Simulation summary

When tetragonal IrNaSi₃ (No. 107) is calculated with SevenNet-0 (machine-learned potential) (remark: doubtful: it relaxed to a cell whose proportions differ from the given one's by over 8%), the single-crystal elastic constant C44 is 22.96 GPa, the ν_VRH is 0.403, the longitudinal acoustic velocity (polycrystalline average) is 4.681 km s⁻¹, the speed of sound (shear waves, polycrystal) is 1.891 km s⁻¹ and the Debye temperature Θ_D from the average sound velocity is 246.5 K.

When rhombohedral Na₃S₃Sb (No. 161) is calculated with PET-OMat-S+D3(BJ) (machine-learned potential), the single-crystal elastic constant C44 is 20.37 GPa, the ν_VRH is 0.245, the longitudinal acoustic velocity (polycrystalline average) is 4.083 km s⁻¹, the speed of sound (shear waves, polycrystal) is 2.372 km s⁻¹ and the Debye temperature Θ_D from the average sound velocity is 280.9 K.

When tetragonal AsGa₃Sb₂ (No. 119) (on the lattice of In3AsSb2) is calculated with PET-OMAD-S (machine-learned potential), the single-crystal elastic constant C44 is 27.30 GPa, the ν_VRH is 0.072, the longitudinal acoustic velocity (polycrystalline average) is 3.388 km s⁻¹, the speed of sound (shear waves, polycrystal) is 2.301 km s⁻¹ and the Debye temperature Θ_D from the average sound velocity is 234.3 K.

When tetragonal GaLiO₂ (No. 92) is calculated with MACE-MPA-0 (machine-learned potential), the single-crystal elastic constant C44 is 46.72 GPa, the ν_VRH is 0.285, the longitudinal acoustic velocity (polycrystalline average) is 6.076 km s⁻¹, the speed of sound (shear waves, polycrystal) is 3.333 km s⁻¹ and the Debye temperature Θ_D from the average sound velocity is 487.0 K. Experimentally, GaLiO2 (orthorhombic, class 2mm, Pna21) has a transverse speed of sound of 3500 m/s (piezoelectrically stiffened shear mode v4D).

We ran PET-OMat-S (machine-learned potential) on tetragonal ordered Hf₀.₅Zr₀.₅In₃ (No. 107) and found that its single-crystal elastic constant C44 is 22.72 GPa.

When tetragonal Br₂FNaSn (No. 123) is calculated with PET-MAD-S 1.6 (machine-learned potential), the single-crystal elastic constant C44 is 1.28 GPa.

When rhombohedral As₃Ga₇Sb₄ (No. 160) is calculated with PET-OMAD-S (machine-learned potential), the single-crystal elastic constant C44 is 27.67 GPa, the ν_VRH is 0.257, the empirical Vickers hardness estimate is 4.617 GPa, the longitudinal acoustic velocity (polycrystalline average) is 4.135 km s⁻¹, the speed of sound (shear waves, polycrystal) is 2.363 km s⁻¹ and the Debye temperature Θ_D from the average sound velocity is 263.9 K.

When trigonal AlGaInP₃ (No. 156) is calculated with GFN1-xTB (tight binding), the single-crystal elastic constant C44 is 28.76 GPa.

When NaCl-type AsSn is calculated with r²SCAN+D3(BJ), the single-crystal elastic constant C44 is 28.31 GPa.

We ran PET-OMAD-S (machine-learned potential) on rhombohedral AlAu₂Li₄Pb (No. 160) and found that its single-crystal elastic constant C44 is 20.15 GPa.

When rhombohedral C₂HfN₃Zr₄ (No. 166) is calculated with PET-OMat-S (machine-learned potential), the single-crystal elastic constant C44 is 157.9 GPa, the ν_VRH is 0.236, the longitudinal acoustic velocity (polycrystalline average) is 7.249 km s⁻¹, the speed of sound (shear waves, polycrystal) is 4.263 km s⁻¹ and the Debye temperature Θ_D from the average sound velocity is 607.2 K.

We ran PBE+D3(BJ) on rhombohedral BiSbSe₃ (No. 160) and found that its single-crystal elastic constant C44 is 29.90 GPa.

We ran MACE-MPA-0 (machine-learned potential) on Mg3Cd5S7Se (P3m1) and found that its single-crystal elastic constant C44 is 13.25 GPa.

We ran PET-OMat-S (machine-learned potential) on trigonal PtTe₄W (No. 164) (remark: doubtful: it relaxed to a cell whose proportions differ from the given one's by over 8%) and found that its single-crystal elastic constant C44 is 4.59 GPa.

We ran GFN1-xTB (tight binding) on CuAu-ordered InGaP2 (P-4m2) and found that its single-crystal elastic constant C44 is 42.31 GPa, its ν_VRH is 0.302, its empirical Vickers hardness estimate is 4.972 GPa, its longitudinal acoustic velocity (polycrystalline average) is 5.226 km s⁻¹, its speed of sound (shear waves, polycrystal) is 2.783 km s⁻¹ and its Debye temperature Θ_D from the average sound velocity is 320.6 K.

When Ti2Al3C4 (P63/mmc) is calculated with PET-MAD-S 1.6 (machine-learned potential), the single-crystal elastic constant C44 is 160.3 GPa, the ν_VRH is 0.174, the longitudinal acoustic velocity (polycrystalline average) is 9.776 km s⁻¹, the speed of sound (shear waves, polycrystal) is 6.139 km s⁻¹ and the Debye temperature Θ_D from the average sound velocity is 910.9 K.